Calculations on adsorbed HCN on Rh(211) with RPBE//rev-vdW-DF2 (remark: the same calculation in rev-vdW-DF2 missed its lab check) yield an E_ads (negative if bound) of -1.31 eV and a formation energy relative to CH4(g), NH3(g) and H2(g) of 1.89 eV. Calculations on a substitutional Cd impurity at the Al site in wurtzite AlN (P6_3mc) (energetically preferred configuration in each charge state) with HSE (remark: not checked against measurements) yield a donor level (0/+) above Ev of 0.36 eV, a d(ET − EV)/dp, +1/0 level of -2 meV/GPa and a linear pressure coefficient of E_CBM − ε(+1/0) of 45 meV/GPa. With RPBE//r2SCAN+rVV10, we obtain for the etch step (*O)3Si(OH) + H2O(g) → (*O)2Si(OH)2 + *OH (H2O breaking the Si-O back bond) on a-SiO2 (1.4 free OH nm⁻²) (Si site with initial Si-O bond lengths of 1.62, 1.64, 1.64 and 1.66 Å, cleavage of the 1.66 Å bond, 1.45 nm² surface cell) (remark: not checked against measurements; one patch of a glass that a learned potential made; one site of one small amorphous model; other bonds change too; the surface is metastable, as it has a lower form) a product energy relative to the separated reactants of -1.23 eV. With r2SCAN+rVV10, we obtain for the reaction Al-O + H2O → Al-OH + H-O of one molecule with one Al-O bond in glassy Al3O3N (at one 1.74 Å bond picked for a low transition state, with the attacked Al bonded to 3 O and 1 N, and the leaving O to 3 Al at angles of 117° and 126° to the bond, in the product) (remark: a learned potential made the glass; other bonds change too; the attacked bond doesn't fully break) a separation between the Al under attack and the departing O of 1.91 angstrom, an interatomic distance from the attacked Al center to the O of the reacting molecule of 1.91 angstrom, a separation of the migrating hydrogen from the molecule-derived oxygen of 1.74 angstrom and an internuclear distance r from the migrating H to the leaving-group O of 0.98 angstrom. With HSE06//r2SCAN+rVV10, we obtain for hydroxylated rutile SnO2(110), with 4.7 terminal OH and 4.7 bridging OH per nm², after adsorbing 3.1 HF per nm² (1.29 nm² supercell) (remark: sensitive to the slab's thickness) a surface-modification-induced change in vacuum level relative to the electrostatic potential at the slab center of -0.06 eV. Calculations on trifluoroacetylacetone (enol) adsorbed on TiN(111), with a full layer of NH in the places of the next N (1.08 intact molecules per nm²) with r2SCAN+rVV10 (remark: an idealized termination) yield a net QTAIM charge of the adsorbate of -0.21 e and a work function shift upon adsorption of 0.70 eV. With RPBE, we obtain for an Ru adatom on the (11-20) surface of hcp Ru (unreconstructed) (remark: not checked against measurements; uses lower magnetic states in which it wasn't relaxed; this ideal face wouldn't be stable in equilibrium) an E_f (relative to bulk) of 0.12 eV. Calculations on vanadium (V, which isn't a vacancy) on Hf's site in monoclinic HfO2 (P21/c) (net spin 2 μB at charge -1 and 3 μB at charge -2) with r²SCAN (remark: from an extrapolated curve; such values missed their lab check) yield a reorganization energy in charge state -2, from the optimized geometry of charge state -1 of 0.98 eV and a Huang–Rhys factor in charge state -2, starting from the geometry of charge state -1 of 24. With RPBE//rev-vdW-DF2, we obtain for the reaction Ir(MeCp)(chd)* → Ir(cyclo[CH2CHCHCHCHCH])(MeCp)* + H* on Ir(111) precovered with 1.2 (MeCp) per nm² (1.61 nm² cell, chd: 1,3-cyclohexadiene) (remark: the reactant is unbound in this method, so this means little) an activation energy (Ea) relative to the adsorbed reactant state of 0.98 eV. With harmonic transition-state theory on optB88-vdW//rev-vdW-DF2, we obtain for the reaction Al(N(CH3)2)2I* → Al(N(CH3)2)I* + N(CH3)2* on Al-terminated Al3Ta(110) (remark: the same calculation in rev-vdW-DF2 missed its lab check on barriers) a log10 of the forward rate constant in s⁻¹ at 200 °C of 3.1, a log10 of the forward rate constant in s⁻¹ at 300 °C of 4.9, a log10 of the forward rate constant in s⁻¹ at 400 °C of 6.2, a log10(k_rev/s⁻¹) at 300 °C, per site at unit coverages of 7.1 and a log10 of the reactive uptake coefficient per gas-surface collision at T = 300 °C of 0.0. Calculations on W self-diffusion along the Σ19 (116)[1-10] symmetric tilt grain boundary in bcc W with GGA-PBEsol (remark: the same calculation in r2SCAN missed its lab check; may depend on the cell's width) yield a minimum activation energy over directions, referenced to bulk diffusion of -3.52 eV. With r2SCAN with HSE06 band edges, we obtain for a substitutional Co impurity at the Zn site in ZnInGaO4 (R3m) (remark: this method missed its lab check on levels) a zero-phonon line energy E_ZPL for capture of a hole by the defect with charge 0 of 1.97 eV, a relaxation energy for hole capture in charge state 0 of 0.75 eV, an avg. phonon energy (h⁺ capture at q = 0) of 62 meV, a lower-bound Huang-Rhys factor for capture of a hole by the defect with charge 0 of 12.2, a classical barrier height Eb for nonradiative h⁺ capture at q = 0 of 0.50 eV and a 300 K emission peak width (FWHM) for capture of a VBM hole by the 0 charge state of 0.56 eV.